Simulation summary

| Compound | Space group | System | Theory | Remark | Formation energy [eV] |
|---|---|---|---|---|---|
| Cu₆TaVTe₈ | No. 115 | neutral Te on the Cu site (site 1 of 3), 32-atom supercell, elemental reference states | HSE06 | doubtful: it includes the strain energy of another functional's geometry | 3.13 |